First-principles data

formula  case  method  remark  change in the mean binding-energy difference O 1s less Ga 2p (relative to crystalline β-Ga2O3, mean over 8 quenched samples) [eV]  change in the mean binding-energy difference O 1s less Ga 2p (relative to crystalline β-Ga2O3, lowest of 8 quenched samples) [eV]  change in the mean binding-energy difference O 1s less Ga 2p (relative to crystalline β-Ga2O3, highest of 8 quenched samples) [eV]  scatter (1σ) of the change in the mean binding-energy difference O 1s less Ga 2p (over 8 quenched samples) [eV]  change in the mean binding-energy difference O 1s less Zn 2p (relative to crystalline ZnO, mean over 8 quenched samples) [eV]  change in the mean binding-energy difference O 1s less Zn 2p (relative to crystalline ZnO, lowest of 8 quenched samples) [eV]
amorphous Ga-Zn-O with Ga:Zn = 1:1  defects: none  r2SCAN ΔSCF  such values missed their lab check; a learned potential made the glass  -0.11  -0.22  0.00  0.06  -0.17  -0.28